compound	space group	system	method	result
TaAgCo2	P4/mmm, #123	at the lattice parameters of TaAgAl2	r2SCAN	basal-plane ρλ 6.893 10⁻¹⁶ Ω m²; ρ × λ parallel to the c axis 12.56 10⁻¹⁶ Ω m²
ScHfN2	R-3m, #166	-	r2SCAN	basal-plane ρλ 10.53 10⁻¹⁶ Ω m²; ρ × λ parallel to the c axis 10.26 10⁻¹⁶ Ω m²
LaPt2Al2	P4/mmm	-	PBEsol	basal-plane ρλ 7.619 10⁻¹⁶ Ω m²; ρ × λ parallel to the c axis 21.46 10⁻¹⁶ Ω m²; Poisson's ratio (Voigt–Reuss–Hill average) 0.356; vL (polycrystal) 4.294 km/s; S-wave velocity of the polycrystalline material 2.033 km/s; ΘD (elastic) 253.4 K
YRu2Ga2C	P4/mmm, #123	-	PBEsol	basal-plane ρλ 12.87 10⁻¹⁶ Ω m²; ρ × λ parallel to the c axis 12.30 10⁻¹⁶ Ω m²; Poisson's ratio (Voigt–Reuss–Hill average) 0.268; vL (polycrystal) 6.135 km/s; S-wave velocity of the polycrystalline material 3.452 km/s; ΘD (elastic) 464.0 K